{"compound": "amorphous InGaZnO4", "system": "Ga atom (bonded to 4 O; 3.11 Å from the defect) at interstitial H (charge -1; as H on metal; nearest metals In at 1.8 Å, In at 1.9 Å, Ga at 3.1 Å, Ga at 3.2 Å and Zn at 3.4 Å)", "method": "DFT-r2SCAN", "remark": "not checked against measurements; a learned potential made the glass; usually not the lowest form at this charge; includes a lasting rearrangement of the glass; without the cell's charged background, about 0.2 eV higher per unit of positive charge; with the core hole its sign may differ", "initial-state Ga 1s binding-energy shift (relative to its element's mean in the defect-free film) [eV]": -0.15, "initial-state Ga 1s binding-energy shift (relative to the same atom without the defect) [eV]": -0.12}